La3In2Ga (P-3m1, no. 164) / MACE-MPA-0 (machine-learned potential) / Voigt–Reuss–Hill shear modulus 16.43 GPa / E_VRH 44.25 GPa / elastic modulus C11 77.88 GPa / elastic modulus C12 37.31 GPa / elastic modulus C13 27.67 GPa / elastic modulus C33 91.91 GPa